r2SCAN predicts that YFe2Al2B (P4/mmm) has a density ρ of 5.01 g/cm3, a signed distance to the hull of all other phases (positive above) of 79 meV atom⁻¹, a cohesive energy E_c of 4.82 eV per atom and a density of states at the Fermi energy of 0.49 per eV per atom.
Experimentally, Ag3Sb (dyscrasite) has a density of 9.74 g/cm³. r2SCAN predicts that orthorhombic Ag3Sb (No. 59) has a density ρ of 9.50 g/cm3, a signed distance to the hull of all other phases (positive above) of 44 meV atom⁻¹, a cohesive energy E_c of 2.74 eV per atom and a density of states at the Fermi energy of 0.20 per eV per atom.
r2SCAN gives monoclinic ZnLi2GeO4 (No. 7) a density ρ of 4.16 g/cm3, a signed distance to the hull of all other phases (positive above) of -35 meV atom⁻¹ and a cohesive energy E_c of 4.53 eV per atom.
r²SCAN+rVV10 gives tetragonal GaCd2AgTe4 (No. 121) a density ρ of 5.86 g/cm3, a signed distance to the hull of all other phases (positive above) of 6 meV atom⁻¹ and a cohesive energy E_c of 2.76 eV per atom.
Experiment gives Na2O (Fm-3m) a density of 2.39 g/cm³ (fluorite, X-ray) and a cohesive energy of 879.04 kJ/mol (atomization enthalpy from thermochemical formation enthalpies). r2SCAN predicts that antifluorite Na2O has a density ρ of 2.48 g/cm3 and a cohesive energy E_c of 3.02 eV per atom.
Experimentally, V2O3 (R-3c) has a density of 4.87 g/cm³ (corundum, given as specific gravity) and a cohesive energy of 6.21 eV per atom (heats of formation). r2SCAN gives corundum-type V2O3 a density ρ of 5.02 g/cm3, a signed distance to the hull of all other phases (positive above) of -38 meV atom⁻¹ and a cohesive energy E_c of 6.23 eV per atom.
r2SCAN gives trigonal Zr2Y3N4 (No. 164) a density ρ of 6.13 g/cm3, a signed distance to the hull of all other phases (positive above) of 45 meV atom⁻¹, a cohesive energy E_c of 6.49 eV per atom and a density of states at the Fermi energy of 0.22 per eV per atom.
r²SCAN+rVV10 predicts that orthorhombic IrDyGe2 (No. 71) has a density ρ of 11.13 g/cm3, a signed distance to the hull of all other phases (positive above) of -26 meV atom⁻¹ and a density of states at the Fermi energy of 0.28 per eV per atom.
r2SCAN predicts that BaSrAuN (R3m) has a density ρ of 6.95 g/cm3, a signed distance to the hull of all other phases (positive above) of 38 meV atom⁻¹ and a cohesive energy E_c of 3.72 eV per atom.
r²SCAN+rVV10 predicts that monoclinic Bi3SbS6 (No. 11) has a density ρ of 6.02 g/cm3, a signed distance to the hull of all other phases (positive above) of 32 meV atom⁻¹ and a cohesive energy E_c of 3.28 eV per atom.
r²SCAN+U gives Li4Al3Cr3Sb2O16 (Cm) a density ρ of 4.66 g/cm3 and a signed distance to the hull of all other phases (positive above) of -1 meV atom⁻¹.
r²SCAN+rVV10 predicts that trigonal CoTmBr (No. 164) has a density ρ of 7.47 g/cm3, a signed distance to the hull of all other phases (positive above) of -43 meV atom⁻¹ and a density of states at the Fermi energy of 0.20 per eV per atom.
r²SCAN+rVV10 gives MgSc2S4 (Fd-3m) a density ρ of 2.68 g/cm3, a signed distance to the hull of all other phases (positive above) of -6 meV atom⁻¹ and a cohesive energy E_c of 5.29 eV per atom.
r2SCAN predicts that orthorhombic CrScMgS4 (No. 74) has a density ρ of 2.93 g/cm3, a signed distance to the hull of all other phases (positive above) of 27 meV atom⁻¹ and a cohesive energy E_c of 4.62 eV per atom.
r²SCAN+U gives Y2Cu2O5 (Pna21) a density ρ of 5.42 g/cm3 and a signed distance to the hull of all other phases (positive above) of 20 meV atom⁻¹.
r²SCAN+U+rVV10 gives CuCrO2 (P63/mmc) a density ρ of 5.66 g/cm3 and a signed distance to the hull of all other phases (positive above) of -58 meV atom⁻¹.
r2SCAN gives tetragonal Sn2Cu2Sm (No. 129) a density ρ of 8.32 g/cm3, a signed distance to the hull of all other phases (positive above) of 4 meV atom⁻¹ and a density of states at the Fermi energy of 0.31 per eV per atom.
r2SCAN gives Cd4Te2SeS (I-4) a density ρ of 5.48 g/cm3, a signed distance to the hull of all other phases (positive above) of 16 meV atom⁻¹ and a cohesive energy E_c of 2.45 eV per atom.
r2SCAN gives orthorhombic K2P2S6 (No. 71) a density ρ of 2.08 g/cm3, a signed distance to the hull of all other phases (positive above) of -41 meV atom⁻¹ and a cohesive energy E_c of 3.41 eV per atom.
r²SCAN+U predicts that monoclinic V3CaO5 (No. 11) has a density ρ of 4.77 g/cm3 and a signed distance to the hull of all other phases (positive above) of 16 meV atom⁻¹.
r²SCAN+U predicts that monoclinic ZnCuP4O12 (No. 15) has a density ρ of 3.50 g/cm3 and a signed distance to the hull of all other phases (positive above) of 7 meV atom⁻¹.
r²SCAN+rVV10 gives Rb2AgVSe4 (Fddd) a density ρ of 4.45 g/cm3, a signed distance to the hull of all other phases (positive above) of -27 meV atom⁻¹ and a cohesive energy E_c of 3.58 eV per atom.
r2SCAN gives orthorhombic Sn4Fe4Zr3 (No. 62) a density ρ of 8.11 g/cm3, a signed distance to the hull of all other phases (positive above) of 61 meV atom⁻¹, a cohesive energy E_c of 4.71 eV per atom and a density of states at the Fermi energy of 0.46 per eV per atom.
r2SCAN gives half-Heusler InLiGe a density ρ of 5.12 g/cm3, a signed distance to the hull of all other phases (positive above) of -71 meV atom⁻¹, a cohesive energy E_c of 2.95 eV per atom and a density of states at the Fermi energy of 0.00 per eV per atom.